Crystal; Space group; System; Method; Remark; Result
cubic Y2O3; -; Ca_{Y}-V_{Y} complex; HSE06; the host may rearrange around Ca_Y–v_Y(-1); Eb (> 0 is attractive) for Ca_{Y}′ + V_{Y}^{×} ⇌ (Ca_{Y}-V_{Y})′ 0.35 eV
kesterite-type Cu2ZnGeS4; -; F_{S}, in the growth that favours it most; r2SCAN with HSE06 band edges; further charges may be stable; "E_form at the VBM (q = +1) 0.47 eV; E_form at the VBM (q = -1) 2.44 eV"
Co2MnGe0.25Ga0.75; Fm-3m; random alloy; r²SCAN; -; "mean first-shell distance R for Co–Ge pairs 2.44 Å; mean first-shell distance R for Co–Ga pairs 2.46 Å"
β-HfMo2O8; C2/c; Cl_{O}, site 8f at 0.13 0.46 0.66; r2SCAN with HSE06 band edges; further charges may be stable; "transition level ε(1+/0) measured from the VBM 2.87 eV; transition level ε(1+/0) measured down from the CBM 1.50 eV"
orthorhombic AgAlTeSe; I2_12_12_1; V_{Al}; r2SCAN+rVV10 with HSE06 band edges; -; "number of unpaired electrons in the +3 charge state 0.00; number of unpaired electrons in the +1 charge state 0.00; number of unpaired electrons in the 0 charge state 1; number of unpaired electrons in the -1 charge state 0.00; number of unpaired electrons in the -2 charge state 1; number of unpaired electrons in the -3 charge state 0.00"
triclinic VOF2; P1; (010) slab, terminated by 2 O over VF and, on the other side, terminated by F over F and V2OF; r2SCAN+U; -; "surface energy γ̄ (mean of top and bottom surfaces) 0.64 J m⁻²; position of filled surface states above the valence band edge 0.35 eV; azimuthally averaged mean surface stress (tensile > 0) -0.3 N/m"
A15 V3Ga; Pm-3n; (111) surface, ending in half a plane of Ga over 3 V; r²SCAN; -; work function Φ 4.03 eV
AlN; -; Ti_{i}; r2SCAN with HSE06 band edges; -; "transition level ε(4+/3+) measured from the VBM 1.05 eV; transition level ε(4+/3+) measured down from the CBM 4.54 eV; transition level ε(3+/2+) measured from the VBM 2.34 eV; transition level ε(3+/2+) measured down from the CBM 3.26 eV; transition level ε(2+/1+) measured from the VBM 3.96 eV; transition level ε(2+/1+) measured down from the CBM 1.64 eV"
Zr6CoGa2; P-62m; (10-10) surface, ending in Zr over Ga; r²SCAN; -; work function Φ 3.74 eV
Bi6Cr2O15; Ccc2; (010) surface, ending in O over Bi, from the bulk band edges; HSE06; -; conduction band minimum below the vacuum level 3.65 eV
MgO; -; interstitial F diffusion, singly negative; RPA+ on r2SCAN's orbitals; this method missed its lab check; Em (3D) 0.84 eV
rhombohedral Bi2MgSe4; R-3m; Li_{Mg}, in the growth that favours it most; r2SCAN+rVV10 with HSE06 band edges; -; "E_form at the VBM (q = 0) 0.25 eV; E_form at the VBM (q = -1) 0.26 eV"
monoclinic NiTeF2; P2/c; -; r2SCAN+rVV10; -; DOS(EF) (with SOC) 0.16 per eV per atom
tetragonal Cu2GaBS4; I-4; F_{S}; r2SCAN with HSE06 band edges; further charges may be stable; "zero-phonon line for electron capture in charge state +1 1.77 eV; reorganisation energy λ for electron capture by a centre of charge +1 1.00 eV; avg. phonon energy (e⁻ capture at q = +1) 28 meV; lower-bound estimate of the Huang–Rhys parameter S for electron trapping in charge state +1 35.7; classical NMP barrier (e⁻ capture, initial charge state +1) 0.14 eV; luminescence peak if a centre of charge +1 captures an electron radiatively 0.76 eV"
L12 Pt3Sn; Pm-3m; (100) surface, ending in PtSn over 2 Pt and, on the other side, ending in 2 Pt over PtSn; r²SCAN; -; "surface energy γ̄ (mean of top and bottom surfaces) 1.81 J m⁻²; azimuthally averaged mean surface stress (tensile > 0) 2.6 N/m"
rhombohedral ZnTiF6; R-3; Al_{Ti}; r2SCAN with HSE06 band edges; further charges may be stable; "number of unpaired electrons in the 0 charge state 1; number of unpaired electrons in the -1 charge state 0.00"
hexagonal Nb3VS6; P6_322; (0001) slab, terminated by half a layer of V over 3 S; r²SCAN; -; surface formation energy 0.96 J m⁻²
monoclinic Zn2Ge2As3P; C2; vanadium dopant on a Zn site; r2SCAN with HSE06 band edges; -; "ZPL position for hole capture by a center of charge 0 0.74 eV; reorganization energy for hole capture by the q = 0 defect 0.15 eV; avg. phonon energy (h⁺ capture at q = 0) 23 meV; lower limit of the Huang-Rhys parameter for hole capture at q = 0 6.4; classical barrier for nonradiative hole capture in charge state 0 0.58 eV; emission maximum assuming radiative hole capture by a center of charge 0 0.59 eV"
TaW; Fd-3m; dilute Rh solute; r²SCAN; "it replaces W; with a chemical potential of -0.18 eV for the replaced atom"; enthalpy of solution from the pure element -0.70 eV
orthorhombic Li2PdO2; Immm; Li_{Pd}; r2SCAN with HSE06 band edges; further charges may be stable; spectral width of the emission at room temperature (e⁻ capture, initial q = 0) 0.52 eV
bromellite (BeO); -; F_{O}-H_{i} complex; HSE06; "some electrons of F_O–H_i(-4) may be the host's own; F_O–H_i(-4) may not be converged"; net spin moment at charge -4 0 μ_B
GaN; -; Al_{Ga}-Ga_{i} complex; HSE06; Al_Ga–Ga_i(+3) has rearranged away from the named sites; "metastable transition level ε(3+/2+) measured from the VBM 2.48 eV; metastable transition level ε(3+/2+) measured down from the CBM 0.72 eV"
orthorhombic BaSi6N8; Imm2; V_{N}, site 4c at 0.22 0 0.54; r2SCAN with HSE06 band edges; -; "transition level ε(2+/1+) measured from the VBM 0.15 eV; transition level ε(2+/1+) measured down from the CBM 4.37 eV; transition level ε(1+/0) measured from the VBM 3.34 eV; transition level ε(1+/0) measured down from the CBM 1.17 eV; transition level ε(0/1-) measured from the VBM 3.75 eV; transition level ε(0/1-) measured down from the CBM 0.77 eV"
orthorhombic YAsTe; Pnma; (001) slab, terminated by Y over Te; r2SCAN+rVV10; -; surface formation energy 1.04 J m⁻²